## Sc-Zr-Rh compound Sc2Zr2Rh3 (space group R-3m, rhombohedral)
DFT (r2SCAN) results
mean Bader charge (Sc): 1.49 e
mean Bader charge (Zr): 1.56 e
mean Bader charge (Rh): -2.03 e

## Ta-V-Mo compound TaV2Mo2 (space group R-3m, rhombohedral)
DFT (r2SCAN) results
volume: 15.1 Å³/atom

## La4SbPSe2 (space group P2/m, monoclinic)
r²SCAN+rVV10 results
volume: 29.7 Å³/atom

## C14H13N5O5 (space group P-1)
r²SCAN+rVV10 results
electrons per atom (filled shells, N 2p): 3.1
band centre from the valence band top (filled shells, N 2p): -5.46 eV

## HfS2I2 (space group C2/m, monoclinic)
r²SCAN+rVV10 results
formation energy: -1.05 eV/atom

## Ir-Cu-Ga compound IrCu2Ga8 (space group C2/m, monoclinic)
DFT (r2SCAN) results
width of hyperbolic range: 0.00 eV
mean interband ε2 from 800 to 2500 nm: 54

## V-Mo-Ir compound V6MoIr (space group Amm2, orthorhombic)
DFT (r2SCAN) results
reflectance (450 nm): 55 %
reflectance (550 nm): 58 %
reflectance (633 nm): 62 %
reflectance (650 nm): 63 %

## BaGeO3 (space group P-1, triclinic)
DFT (r2SCAN) results
elastic constant (C44): 24.1 GPa
elastic constant (C55): 34.8 GPa
elastic constant (C66): 11.1 GPa
elastic constant (C14): -3.3 GPa
elastic constant (C15): 0.0 GPa
elastic constant (C16): 0.8 GPa

## Tl3Bi2ScS6 (space group C2/m)
r²SCAN+rVV10 results
mean Bader basin volume (Tl): 29.0 Å³
mean Bader basin volume (Bi): 21.6 Å³
mean Bader basin volume (Sc): 10.5 Å³
mean Bader basin volume (S): 27.5 Å³

## C2HK5N4 (space group P4/ncc, tetragonal)
r²SCAN+rVV10 results
mean electron effective mass: 2.30 m_e

## Ti-Al compound TiAl5 (space group Cmmm, orthorhombic)
DFT (r2SCAN) results
wavelength (dip in reflectance): 610 nm
reflectance (dip in reflectance): 62 %

## holmium copper phosphide (HoCuP2) (space group P4/nmm, tetragonal)
DFT (r2SCAN) results
absorption of a small sphere in water (400 to 700 nm): 17 μm²/μm³
absorption of a small sphere in water (700 to 1350 nm): 6.6 μm²/μm³

## Cs2LiLa(BO3)2 (space group Pbcm, orthorhombic)
r²SCAN+SOC results
r2SCAN gap with the coupling: 5.00 eV

## La-Y-Au compound LaYAu2 (space group Amm2, orthorhombic)
DFT (r2SCAN) results
shear modulus: 20.3 GPa
Young's modulus: 56.0 GPa
Poisson ratio: 0.38
density: 10 g/cm³
hydrostatic bulk modulus: 78.4 GPa
universal anisotropy index: 3.1

## Ba-Hg-In compound Ba4HgIn (space group P4/mmm, tetragonal)
DFT (r2SCAN) results
site moments (Hg): -0.05 μB
site moments (In): 0.09 μB

## barium silver germanide (BaAg4Ge2) (space group Cmmm, orthorhombic)
DFT (r2SCAN) results
field gradient Vzz (Ba): 2.68 ×10²¹ V/m²
field gradient's asymmetry (Ba): 0.17
quadrupole coupling size (Ba): 15.3 MHz
highest NQR line (Ba): 7.69 MHz
field gradient Vzz (Ge): 9.05 ×10²¹ V/m²
field gradient's asymmetry (Ge): 0.03